The (3 2 -1) face of cubic molybdenum (Mo) (Im-3m) (miscut from (110), without reconstruction) was studied in RPBE on rescaled PBEsol geometries (remark: not checked against measurements), where its work function equals 4.0 eV.
Tricarbonyl(trimethylenemethane)ruthenium adsorbed on a full inhibitor layer of acetic acid (bound by AcOH + NH2* → C2H3O2* + NH3; 4.3 per nm²) on a-Si3N4 with 4.3 NH2/nm² and 4.3 NH/nm² (supercell area 1.16 nm², p_gas = 10 Pa) was studied in transition-state theory on optB88-vdW//r²SCAN+rVV10 (remark: not checked against measurements; one patch of a glass that a learned potential made; the slab has a lower form; with estimated vibrations), where its log10 of the equilibrium fractional coverage by the intact molecule, ignoring reactions (250 °C) equals -6.5.
The reaction Ge2H6(g) → Ge2H5* + H* (dissociative adsorption) at two neighbouring rebonded atoms at a step's foot (bare Si and bare Si) on clean Si(001)-2×1 with rebonded SB steps (4.73 nm² cell) was studied in RPBE//r²SCAN+rVV10 (remark: r2SCAN+rVV10 missed its lab check on barriers; other bonds change too; the steps were kept buckled, though a level form with spins is lower in some methods), where its activation barrier (from the adsorbed state) equals 0.31 eV.
The reaction Ge-H* + InMe3 → Ge-InMe2* + CH4 (ligand exchange on a hydrogen-ended surface) on dimerized Ge(100)-(2×1), θ(H) = 1 ML, one H on every dimer atom (1.28 nm² surface cell) was studied in transition-state theory on RPBE//r²SCAN+rVV10 (remark: not checked against measurements), where its log10 of the rate of crossing the barrier in s⁻¹ (from the gas at 1 Torr, per free site, 100 °C) equals -17.6, its log10 of the rate of crossing the barrier in s⁻¹ (from the gas at 1 Torr, per free site, 200 °C) equals -13.8, its log10 of the rate of crossing the barrier in s⁻¹ (from the gas at 1 Torr, per free site, 300 °C) equals -11.4 and its log10 of the rate of crossing the barrier in s⁻¹ (from the gas at 1 Torr, per free site, 400 °C) equals -9.6.
An O atom (bonded to 3 Al at 1.77 to 2.08 Å; 3.0 Å from the defect's centre; 3.4 Å into the amorphous Al2O3 from the interface at the Ga face (0001) of GaN) at an O vacancy (charge +2; 0.8 Å into the amorphous Al2O3 from the interface at the Ga face (0001) of GaN) in a stack of GaN(0001)–Al2O3 interface structure was studied in HSE06 (remark: one small model of the interface; the glass has partly ordered; includes a wider rearrangement of the stack), where its intrinsic-atomic-orbital (IAO) charge of O (ground state) equals -0.88 e.
CH2OH(ads) → HCHO(ads) + H(ads) on Si-terminated tetragonal WSi2(112) was studied in RPBE//rev-vdW-DF2 (remark: not checked against measurements), where its reaction energy (each species adsorbed separately) equals -0.51 eV.
Within r²SCAN ΔSCF on HSE06 geometries, a Ga atom (bonded to 5 O at 1.86 to 2.02 Å; 0.9 Å into the amorphous InGaZnO4 from the interface) in a stack of amorphous Al2O3 film on amorphous InGaZnO4 (remark: atoms' shifts narrowly missed their lab check; one small model of the interface) is found to have a core-level Ga 2p binding-energy shift (relative to the mean line inside the amorphous InGaZnO4) of -0.21 eV.
the reaction RuO* → Ru* + O* on Ru/Si-terminated CsCl-type RuSi(110) was studied in optB88-vdW//rev-vdW-DF2 (remark: this method puts whole depositions too far uphill), where its reaction energy (each species adsorbed separately) equals -0.29 eV.
Within HSE06+rVV10 on r²SCAN+rVV10 geometries, Ga single atom on pristine 1H-phase WSe2 monolayer, free-standing (remark: not checked against measurements) is found to have a barrier to pass through the sheet from where it lands of 3.42 eV.
the polar o-phase of Hf0.5Zr0.5O2 (space group Pca2_1) doped with W at 6.25% of cation sites and charge-balanced by vacancies on 3.12% of cation sites (zero external stress, one Zr15Hf14W2O64 SQS supercell, one domain, index 1 for the long axis and 3 for the polar axis, pointing along P relative to fluorite) was studied in r2SCAN (remark: not checked against measurements), where its elastic constant C44 equals 79 GPa, its elastic constant C55 equals 73 GPa and its elastic constant C66 equals 113 GPa.
Within HSE06 on r²SCAN geometries, an O atom (bonded to 1 In, 1 Ga and 2 Zn; 3.05 Å from the defect) at an O vacancy holding one H (charge +1; as H on metal; the missing O was bonded to 2 In and 2 Zn; nearest metals Zn at 2.0 Å, In at 2.2 Å, In at 2.2 Å, Zn at 2.5 Å and Zn at 3.5 Å) in amorphous In-Ga-Zn oxide (In:Ga:Zn = 2:1:1) (remark: such values missed their lab check; a learned potential made the glass) is found to have a quadrupole coupling C_Q of ¹⁷O of -1.07 MHz.
the gas-phase dissociation RhCp(PF3) → RhCp + PF3 was studied in ωB97M-V//ωB97X-D3(BJ) (remark: not checked against measurements; a ground state's spin is unsure), where its bond dissociation energy at 0 K equals 1.75 eV.
cubic CuAu3 (Pm-3m) (at the r2SCAN equilibrium geometry) was studied in r2SCAN, where its ballistic conductance per area (across the (001) plane) equals 0.711 ×10¹⁵ S/m², its ballistic conductance per area (across the (110) plane) equals 0.750 ×10¹⁵ S/m² and its ballistic conductance per area (across the (111) plane) equals 0.732 ×10¹⁵ S/m².
Within r²SCAN on r²SCAN+rVV10 geometries, a surface O atom (bonded to H and Si, and to Hf of the adsorbate; level with the adsorbate-free surface's top heavy atom) beside the adsorbed product of the step O-HfCl(OH)2* + H2O → O-Hf(OH)3* + HCl (earlier: HfCl4 binds at O-H and loses Cl as HCl, then H2O replaces the grafted group's Cl with OH, releasing HCl (twice)) on OH-terminated α-cristobalite SiO2(101) bearing 4.9 single Si–OH groups per square nanometer (at a coverage of 0.61/nm²) (remark: the product may have lower forms) is found to have a Bader charge of O (ground state) of -1.45 e and a Bader charge of O (with the core hole, counting its charge) of -0.92 e.
Within PBEsol on r²SCAN+rVV10 geometries, (In, V) co-doped rutile TiO2 with 1 In and 1 V on Ti sites in 8 formula units (lowest-energy configuration found, relaxed to zero stress, space group P1, parent rutile axes with a ≤ b) (remark: not checked against measurements) is found to have a mean Born effective charge of In along a of 3.40 e, a mean Born effective charge of In along b of 3.65 e, a mean Born effective charge of In along c of 4.45 e, a mean Born effective charge of O along a of -2.69 e, a mean Born effective charge of O along b of -2.66 e and a mean Born effective charge of O along c of -3.32 e.
The (Si(Zr)–Ti(Zr)) defect complex in baddeleyite (zirconium dioxide) (charge 0, C1 symmetry, local vibrational mode: the highest of 3, mainly a stretch of O-Si) was studied in r2SCAN (remark: the structure may be metastable in r2SCAN), where its share of the mode's kinetic energy (on an O 1.64 Å from the defect's Si) equals 0.45, its share of the mode's kinetic energy (on the defect's Si) equals 0.36, its share of the mode's kinetic energy (on an O 1.66 Å from the defect's Si, the higher in share of 2 such) equals 0.10 and its share of the mode's kinetic energy (on an O 1.66 Å from the defect's Si, the lower in share of 2 such) equals 0.02.